DFT results

Formula	System	Functional	Remark	Result
amorphous Si3N4 with 4.3 NH2 and 4.3 NH per nm²	reaction [CHO2]* + MoO2Cl2 → Cl* + [CHO2]MoO2Cl at a full inhibitor layer of HCOOH (bound by HCOOH + NH2* → CHO2* + NH3; 4.3 per nm²), less one molecule per cell,, 1.16 nm² cell	ωB97M-V//r2SCAN+rVV10	not checked against measurements; its edge-sharing tetrahedra may be unusually reactive; one patch of a glass that a learned potential made; the separated products may be too high; the slab has a lower form	reaction energy to the fully separated products, referenced to the separated reactants 0.56 eV
amorphous MoO3 with 4.1 OH per nm² (a model of molybdenum's native oxide)	HfCl4 adsorbed on a full inhibitor layer of (dimethylamino)trimethylsilane (bound by SiMe3(NMe2) + H* → SiC3H9* + C2H7N; 2.7 per nm²), less one molecule per cell,, 1.46 nm² cell, gas at 10 Pa	transition-state theory on r2SCAN+rVV10	not checked against measurements; one patch of a glass that a learned potential made; with estimated vibrations	log10 of the equilibrium fractional coverage of the molecular (non-dissociated) precursor state at 250 °C, ignoring its reactions -2.0